DFT results

Hf on In's site with added H near the interface of amorphous Al2O3 on amorphous In3GaZn2O8, 2.4 Å into the amorphous In3GaZn2O8 from interface 1 by HSE06 (remark: one site in one model; not checked against measurements) -> Eb(H) at EF = EV of a-In₃GaZn₂O₈ (vs. free H atom, Eb > 0 means bound) 5.28 eV, binding energy Eb referenced to an isolated H atom, positive for a bound state, for the Fermi level at the middle of the amorphous In₃GaZn₂O₈ band gap 4.14 eV, detachment energy of hydrogen as a free atom when the Fermi level lies at the conduction band edge of amorphous In₃GaZn₂O₈ 3.01 eV
O dangling bond (backed by one Si) with added H near the interface of SiO2 on Si(110), distance from interface 1 into the amorphous SiO₂: 5.8 Å by HSE06 (remark: one site in one model; a lower structure may be missing; this method missed its lab check) -> binding energy of H relative to a free H atom (positive if bound), charge state 0 before and after binding 5.47 eV, binding energy Eb with respect to a free H atom (EF at the Si VBM, Eb > 0 if bound) 5.06 eV, energy required to remove H as a free atom with EF at the center of the Si bandgap 4.50 eV, dissociation energy to release a free H atom with the Fermi level at the CBM of Si (positive if bound) 3.94 eV
O on As's site with added H near the interface of Al2O3 on As-terminated In0.5Ga0.5As(001), 4.4 Å into the In₀.₅Ga₀.₅As from its upper (001) interface with Al₂O₃, arsenic-terminated (interface 1) by HISS (remark: one site in one model; its depth differs with its charge; not checked against measurements) -> energy released on binding a free H atom when EF lies at the top of the In₀.₅Ga₀.₅As valence band 3.00 eV
V_Ga + H near the interface of an amorphous SiO₂ film on amorphous InGaZnO₄, distance from interface 1 into the amorphous InGaZnO₄: 2.6 Å by HISS (remark: one site in one model; not checked against measurements) -> binding energy of H relative to a free H atom (positive if bound), charge state 0 before and after binding 5.43 eV
an O vacancy with added H near the interface of amorphous Al2O3 on amorphous InGaZn4O7, 6.4 Å into the amorphous InGaZn4O7 from interface 1 by r2SCAN (remark: one site in one model; the passivant doesn't stay bonded at the defect; includes a wider rearrangement of the stack; not checked against measurements) -> binding energy of H relative to a free H atom (positive if bound), charge state +1 before and after binding 3.65 eV, detachment energy of hydrogen as a free atom when the Fermi level lies at the conduction band edge of amorphous InGaZn₄O₇ 3.31 eV
near-interface C dangling bond (three C–Si back bonds) in model 2 of polar-face 4H-SiC/SiO₂ after H addition, depth 0.9 Å in the 4H-SiC, SiO₂ on C-face (000-1), interface 2 by HISS (remark: one site in one model; a lower structure may be missing; the same calculation in HSE06 missed its lab check) -> binding energy of H relative to a free H atom (positive if bound), charge state 0 before and after binding 4.45 eV, binding energy relative to an isolated H atom (positive if bound) with the Fermi level at the 4H-SiC valence band maximum 4.45 eV, BE w.r.t. free H atom (positive = bound, midgap EF in 4H-SiC) 4.45 eV, energy gain on capture of a neutral H atom from vacuum (Fermi level at the 4H-SiC conduction-band minimum, positive if exothermic) 2.90 eV
defect complex of Al_Ga and H near the interface of amorphous HfO₂ on amorphous InGa₃Zn₂O₈, distance from interface 1 into the amorphous InGa₃Zn₂O₈: 3.0 Å by HSE06 (remark: one site in one model; not checked against measurements) -> Eb(H) at EF = EV of a-InGa₃Zn₂O₈ (vs. free H atom, Eb > 0 means bound) 5.86 eV, binding energy Eb referenced to an isolated H atom, positive for a bound state, for the Fermi level at the middle of the amorphous InGa₃Zn₂O₈ band gap 4.43 eV, detachment energy of hydrogen as a free atom when the Fermi level lies at the conduction band edge of amorphous InGa₃Zn₂O₈ 3.00 eV
oxygen-vacancy–hydrogen complex near the interface of an amorphous Al₂O₃ film on amorphous InGa₃Zn₂O₈, distance from interface 1 into the amorphous InGa₃Zn₂O₈: 4.9 Å by r2SCAN (remark: one site in one model; a lower structure may be missing; the passivant doesn't stay bonded at the defect; not checked against measurements) -> binding energy of H relative to a free H atom (positive if bound), charge state +2 before and after binding 2.48 eV